Computed values

DFT-r2SCAN run on Cr3Si-type V3Ge, In_V, 1/24 substitution finished: DOS near E_F (about ±0.4 eV) = 0.914 states/eV per atom
MACE-MPA-0 (machine-learned potential) run on NbTiSi4 in No. 12 finished: lowest zone-centre optic mode frequency (negative when imaginary) = 112.5 cm-1
DFT (LDA) run on SnIn3 in No. 139 (remark: doubtful) finished: DOS near E_F (about ±0.4 eV) = 0.401 states/eV per atom
DFT-PBEsol run on (110)-oriented ZnCoHfSc surface in No. 99, d_slab = 4.5 Å finished: net magnetization = 0.00 μ_B/atom